Fe13Ge3 (Pm-3m): theory against experiment

Lattice constant a: lab: 5.763 Å | calculated: r2SCAN 5.769 Å; PBEsol 5.627 Å